Calculated properties

Calculations on orthorhombic Pd<sub>4</sub>Au<sub>3</sub> intermetallic (Immm) with r²SCAN yield a K<sub>0</sub> of 172 GPa.